First-principles data

Crystal  Space group  System  Theory  Remark  Highest phonon wavenumber at q = 0 (without LO–TO splitting) [1/cm]
Ba-Al-Sn compound BaAlSn  P-6m2, no. 187  -  vdW-DF2  without LO-TO splitting  266
ordered NaTa<sub>0.5</sub>Nb<sub>0.5</sub>O<sub>3</sub>  Fm-3m, no. 225  at a pressure of 12 GPa  PET-MAD-S 1.6+D3(BJ) (machine-learned potential)  without LO-TO splitting  1038